Simulation summary

a MoBr4 adsorbate on Si-terminated Mo3Si(110) bearing 17.7 Mo atoms nm⁻² (supercell area of 1.35 nm²) was studied in RPBE//rev-vdW-DF2 (remark: the same calculation in rev-vdW-DF2 missed its lab check on clean surfaces; an adsorbed state may be short-lived; it may split as it lands), where its chemisorption or physisorption energy (negative if bound) equals -5.23 eV.
CHF3 adsorbed on bare GaN(10-10) (coverage 1.01 per nm², intact) was studied in rev-vdW-DF2//r2SCAN+rVV10 (remark: not checked against measurements), where its E_slab+ads − E_slab − E_ads,free equals -0.42 eV.
Within r2SCAN+rVV10, BCl3 adsorbed on bare 4H-SiC(11-20) (coverage 0.93 per nm², intact) (remark: this method missed its lab check; at best metastable, as a reacted form is lower in r2SCAN+rVV10) is found to have an E_slab+ads − E_slab − E_ads,free of -3.20 eV.
Within r2SCAN+rVV10//rev-vdW-DF2, the cyclic adsorbate cyclo[C(CO)CHCHCHCH] on an Ir(100) slab (remark: the same calculation in rev-vdW-DF2 missed its lab check) is found to have a chemisorption or physisorption energy (negative if bound) of -4.58 eV and a formation energy E_f with respect to gaseous H2O, CH4 and H2 of 5.76 eV.
Within HSE06-D3//r2SCAN+rVV10, NO adsorbed on an amorphous HfO2 surface carrying 6.7 F per nm² (associative (non-dissociative) adsorption at 0.84 nm⁻²) (remark: not checked against measurements; one small patch, and a learned potential made the glass; the surface is metastable, as it has a lower form) is found to have an E_slab+ads − E_slab − E_ads,free of -0.45 eV.
BH3 adsorbed on Ru(10-15) precovered with 2.4 Me-amd per nm² (1.69 nm² cell, Me-amd: N,N'-dimethylacetamidinate) was studied in RPBE//rev-vdW-DF2 (remark: the same calculation in rev-vdW-DF2 missed its lab check on clean surfaces), where its chemisorption or physisorption energy (negative if bound) equals -1.90 eV.
Within r2SCAN+rVV10, Pt(MeCp)Me3 adsorbed on bare wurtzite ZnO(10-10) (associative (non-dissociative) adsorption at 0.75 nm⁻²) (remark: not checked against measurements; partly dissociated, with a bond stretched by over 18%) is found to have an E_slab+ads − E_slab − E_ads,free of -1.47 eV.
Within optB88-vdW//rev-vdW-DF2, SiH4 at Ni-terminated Ni2Si(100) (δ phase, b < a < c axis convention) precovered by 2.9 PF3 per nm² (supercell area of 1.05 nm²) (remark: the same calculation in rev-vdW-DF2 missed its lab check on clean surfaces) is found to have a chemisorption or physisorption energy (negative if bound) of -1.55 eV and an adsorption energy difference from the bare surface (positive if weaker) of -0.01 eV.